First-principles data

tetragonal Ru4Al3Ge (space group No. 123), on the lattice of Fe4Al3Ge | GGA-PBEsol | mean nearest-neighbor separation: 2.448 Å | average Ru-site bond length (first coordination sphere): 2.563 Å
monoclinic Al2GaB2P5 (space group No. 8), +3% uniaxial strain along [010] | HSE06 | lowest zone-center optical phonon frequency (negative if imaginary): 111.9 cm-1
rhombohedral ordered Zr0.25Ti0.75S2 (space group No. 166), at 6 GPa | r²SCAN | cell length a: 6.754 Å | cell length c: 17.18 Å | density: 3.605 g/cm3 | mean nearest-neighbor separation: 2.412 Å | distance from zirconium to the closest atom in its first coordination shell: 2.510 Å | d_max from Zr to its first coordination shell: 2.510 Å
orthorhombic Rh3PtAl4 (space group No. 47) | r²SCAN | cell length a: 3.194 Å | length of lattice vector b: 4.116 Å | cell length c: 8.228 Å | density: 9.390 g/cm3 | mean nearest-neighbor separation: 2.586 Å | distance from aluminum to the closest atom in its first coordination shell: 2.569 Å
BaNi (space group P63/mmc) | GGA-PBEsol (remark: without LO-TO splitting) | highest phonon wavenumber at q = 0 (without LO–TO splitting): 270 cm-1
trigonal PdNi2InSb (space group No. 156), at 10 GPa | MACE-MPA-0 (machine-learned potential) | volume per atom: 15.6 Å3/atom
K2LaYO4 (space group P2/m), +2.25% shear strain between [010] and [001] | SevenNet-0 (machine-learned potential) | elastic strain energy: 0.742 meV per atom | τ_shear: 0.599 GPa
BaGa2Te4 (space group P4/nbm) | GGA-PBEsol | c33: 57.87 GPa | c44: 13.11 GPa | νH: 0.266 | longitudinal sound velocity vl (polycrystalline): 2.768 km/s | transverse acoustic velocity vT in polycrystalline form: 1.564 km/s | elastic Debye temperature θD: 160.4 K
trigonal Cd3Zn3SeTe5 (space group No. 156), at 2 GPa | Stillinger-Weber (force field) | lowest zone-center optical phonon frequency (negative if imaginary): 27.96 cm-1
cubic Ni3PdTl8 (space group No. 221) | LDA (VWN) (remark: doubtful) | N(E) within ~0.4 eV of EF: 0.531 states/eV per atom
trigonal TlSiS3 (space group No. 162), +1.5% biaxial strain in the (0001) plane | rVV10 (remark: without LO-TO splitting) | highest phonon wavenumber at q = 0 (without LO–TO splitting): 480 cm-1
CsIF6 (space group R-3), -1% biaxial strain in the (10-10) plane | HSE06 | theoretical min. direct gap: 5.286 eV